Calculated properties

Task: estimate the HSE06 result for LiBSnO4 (I-4).
Answer: density 4.268 g/cm³, mean distance to the nearest neighbour 1.614 Å, lattice constant a 4.705 Å, lattice constant c 7.047 Å and mean distance from the Sn site to its 4 nearest neighbours 1.958 Å

Q: What does r²SCAN give for L12 Pt₃Hf (Pm3̄m, cubic) (-1.5% biaxial strain in the (001) plane)?
A: The density is 20.03 g/cm³, the mean distance to the nearest neighbour is 2.791 Å, the shortest distance from Hf to its first shell of neighbours is 2.791 Å, the longest distance from Hf to its first shell of neighbours is 2.833 Å and the strain normal to the (001) plane is 1.450 %.

Q: What does r²SCAN give for hexagonal TiScB₄ (P6/mmm, hexagonal) (2 + 2 superlattice)?
A: The density is 4.074 g/cm³, the mean distance to the nearest neighbour is 2.000 Å, the lattice constant a is 3.076 Å, the lattice constant c is 13.53 Å, the mean distance from Ti to its 12 nearest neighbours is 2.391 Å and the mean distance from Sc to its 12 nearest neighbours is 2.516 Å.

Task: estimate the r²SCAN result for tetragonal GaAg₂Zr (I4/mmm, tetragonal).
Answer: density 8.656 g/cm³, mean distance to the nearest neighbour 2.931 Å, lattice constant a 4.207 Å, lattice constant c 8.164 Å and mean distance from the Ag site to its 12 nearest neighbours 2.946 Å

Task: estimate the r²SCAN result for cubic AlNaRbCsH₆ (F4̄3m, cubic) (-1% biaxial strain in the (001) plane).
Answer: density 3.062 g/cm³, mean distance to the nearest neighbour 2.083 Å, shortest distance from Al to its first shell of neighbours 1.782 Å, longest distance from Al to its first shell of neighbours 1.784 Å and strain normal to the (001) plane 0.892 %

Task: estimate the PBEsol result for tetragonal Pb₄SSe₂Te (P4̄m2, tetragonal).
Answer: density 6.011 g/cm³, mean distance to the nearest neighbour 2.918 Å, lattice constant a 4.882 Å, lattice constant c 13.29 Å and mean distance from the Pb site to its 4 nearest neighbours 2.956 Å

Q: What does PBEsol give for tetragonal SnCuNi (I4/mmm, tetragonal)?
A: The density is 9.249 g/cm³, the mean distance to the nearest neighbour is 2.520 Å, the lattice constant a is 3.660 Å, the lattice constant c is 12.92 Å and the mean distance from the Ni site to its 9 nearest neighbours is 2.563 Å.

Q: What does r²SCAN give for tetragonal Mo₂TiCN₂ (I4mm, tetragonal)?
A: The density is 7.560 g/cm³, the mean distance to the nearest neighbour is 2.073 Å, the lattice constant a is 2.991 Å, the lattice constant c is 13.74 Å and the mean distance from the Mo site to its 6 nearest neighbours is 2.233 Å.

Q: What does r²SCAN give for tetragonal Ca₂LiSbO (P4/mmm, tetragonal)?
A: The density is 3.755 g/cm³, the mean distance to the nearest neighbour is 2.474 Å, the lattice constant a is 4.775 Å, the lattice constant c is 4.362 Å and the mean distance from the Sb site to its 12 nearest neighbours is 3.281 Å.

Q: What does r²SCAN give for cubic AlAgPtCu (F4̄3m, cubic)?
A: The density is 11.17 g/cm³, the mean distance to the nearest neighbour is 2.668 Å, the lattice constant a is 6.162 Å and the mean distance from the Cu site to its 8 nearest neighbours is 2.668 Å.

Task: estimate the r²SCAN result for Mg3InN3 (P4/mmm).
Answer: density 4.365 g/cm³, mean distance to the nearest neighbour 2.074 Å, lattice constant a 3.112 Å, lattice constant c 9.026 Å and mean distance from the In site to its 2 nearest neighbours 2.030 Å

Task: estimate the r²SCAN result for ZnSe.
Answer: density 5.272 g/cm³, mean distance to the nearest neighbour 2.453 Å, lattice constant a 5.666 Å and mean distance from Se to its 4 nearest neighbours 2.453 Å
Experimentally, it has a density of 5.27 g/cm³ (zincblende) and a = 5.666 Å (zincblende (B3)).

Q: What does r²SCAN give for orthorhombic Cu₃Ni (Pmmm, orthorhombic)?
A: The density is 9.301 g/cm³, the mean distance to the nearest neighbour is 2.491 Å, the lattice constant a is 2.518 Å, the lattice constant b is 3.511 Å, the lattice constant c is 5.036 Å and the shortest distance from Ni to another atom is 2.491 Å.

Q: What does r²SCAN give for tetragonal CdKPO₄ (I4̄, tetragonal)?
A: The density is 3.264 g/cm³, the mean distance to the nearest neighbour is 1.790 Å, the lattice constant a is 5.650 Å, the lattice constant c is 7.857 Å and the mean distance from the K site to its 4 nearest neighbours is 2.655 Å.

Q: What does r²SCAN give for tetragonal CuCo₄Y₅ (P4/mmm, tetragonal)?
A: The density is 6.258 g/cm³, the mean distance to the nearest neighbour is 2.925 Å, the lattice constant a is 3.406 Å, the lattice constant c is 17.01 Å and the mean distance from the Y site to its first shell of neighbours is 3.038 Å.

Task: estimate the r²SCAN result for Sr2CuSi (R3m).
Answer: density 3.455 g/cm³, mean distance to the nearest neighbour 2.826 Å, lattice constant a 4.255 Å, lattice constant c 24.54 Å and mean distance from the Si site to its 3 nearest neighbours 2.457 Å

Q: What does r²SCAN give for rhombohedral AuSr₂As (R3̄m, rhombohedral)?
A: The density is 5.706 g/cm³, the mean distance to the nearest neighbour is 3.147 Å, the lattice constant a is 4.631 Å, the lattice constant c is 21.02 Å and the mean distance from the As site to its 6 nearest neighbours is 3.093 Å.

Task: estimate the r²SCAN result for chalcopyrite GaCuS₂ (remark: doubtful: two programs disagree under PBEsol).
Answer: density 4.407 g/cm³ and mean distance from Ga to its 4 nearest neighbours 2.294 Å
Measurements on it find a density of 4.35 g/cm³ (chalcopyrite).

Task: estimate the PBEsol result for hexagonal PdRuNb (P6₃/mmc, hexagonal).
Answer: density 11.00 g/cm³, mean distance to the nearest neighbour 2.595 Å, lattice constant a 4.394 Å, lattice constant c 5.423 Å and mean distance from the Pd site to its 11 nearest neighbours 2.754 Å

Q: What does PBEsol give for monoclinic In₃P₂As (C2/m, monoclinic)?
A: The density is 5.027 g/cm³, the mean distance to the nearest neighbour is 2.429 Å, the lattice constant a is 14.16 Å, the lattice constant b is 4.189 Å, the lattice constant c is 11.92 Å and the β of the conventional cell is 116.0 °.

Task: estimate the r²SCAN result for trigonal Al₆PAs₃Sb₂ (P3m1, trigonal).
Answer: density 3.728 g/cm³, mean distance to the nearest neighbour 2.477 Å, lattice constant a 4.094 Å, lattice constant c 20.29 Å and mean distance from the Al site to its 4 nearest neighbours 2.519 Å

Task: estimate the r²SCAN+D3(BJ) result for tetragonal InS (I4/mmm, tetragonal).
Answer: density 5.548 g/cm³, mean distance to the nearest neighbour 2.521 Å, lattice constant a 3.960 Å, lattice constant c 11.22 Å and shortest distance from In to another atom 2.521 Å
In experiments on InS (Pnnm), the density is 5.18 g/cm³.

Task: estimate the r²SCAN result for TiIr2In (Fm-3m).
Answer: density 14.29 g/cm³, mean distance to the nearest neighbour 2.744 Å, lattice constant a 6.336 Å and mean distance from the Ir site to its 8 nearest neighbours 2.744 Å

Task: estimate the PBEsol result for rhombohedral YNaSe₂ (R3̄m, rhombohedral).
Answer: density 4.494 g/cm³, mean distance to the nearest neighbour 2.885 Å, lattice constant a 4.086 Å, lattice constant c 20.68 Å and mean distance from the Y site to its 6 nearest neighbours 2.846 Å
In the lab, it shows a = 4.118, c = 20.82 Å (NaFeO2 type).

Q: What does r²SCAN give for cubic AuBa₂As (Fm3̄m, cubic)?
A: The density is 7.149 g/cm³, the mean distance to the nearest neighbour is 3.455 Å, the lattice constant a is 7.978 Å and the mean distance from the As site to its 8 nearest neighbours is 3.455 Å.

Task: estimate the PBEsol result for triclinic CuAg₂SbO₄ (P1, triclinic).
Answer: density 6.814 g/cm³, mean distance to the nearest neighbour 2.006 Å, lattice constant a 4.978 Å, lattice constant b 5.126 Å, lattice constant c 5.410 Å and mean distance from the Sb site to its 4 nearest neighbours 1.926 Å

Q: What does r²SCAN give for tetragonal Bi₃GaIn₂ (I4̄m2, tetragonal)?
A: The density is 7.052 g/cm³, the mean distance to the nearest neighbour is 2.849 Å, the lattice constant a is 4.681 Å, the lattice constant c is 19.91 Å and the mean distance from the Bi site to its 4 nearest neighbours is 2.870 Å.

Q: What does r²SCAN give for cubic TlAuScLi (F4̄3m, cubic)?
A: The density is 10.19 g/cm³, the mean distance to the nearest neighbour is 2.884 Å, the lattice constant a is 6.661 Å and the mean distance from the Tl site to its 8 nearest neighbours is 2.884 Å.

Q: What does r²SCAN give for tetragonal AuSrSi (I4̄m2, tetragonal)?
A: The density is 7.101 g/cm³, the mean distance to the nearest neighbour is 2.726 Å, the lattice constant a is 4.404 Å, the lattice constant c is 15.08 Å and the mean distance from the Au site to its 3 nearest neighbours is 2.602 Å.

Q: What does r²SCAN give for rhombohedral AlIn₄N₄Sb (R3m, rhombohedral)?
A: The density is 6.223 g/cm³, the mean distance to the nearest neighbour is 2.146 Å, the lattice constant a is 3.642 Å, the lattice constant c is 46.27 Å and the mean distance from the N site to its 4 nearest neighbours is 2.177 Å.

Task: estimate the r²SCAN result for orthorhombic ZrTi₃ (Cmmm, orthorhombic).
Answer: density 5.163 g/cm³, mean distance to the nearest neighbour 2.985 Å, lattice constant a 5.978 Å, lattice constant b 8.406 Å, lattice constant c 3.006 Å and mean distance from the Ti site to its 12 nearest neighbours 2.989 Å

Task: estimate the r²SCAN result for tetragonal Ca₄SSe₃ (P4/mmm, tetragonal).
Answer: density 3.510 g/cm³, mean distance to the nearest neighbour 2.904 Å, lattice constant a 4.157 Å, lattice constant c 11.75 Å and mean distance from the Ca site to its 6 nearest neighbours 2.939 Å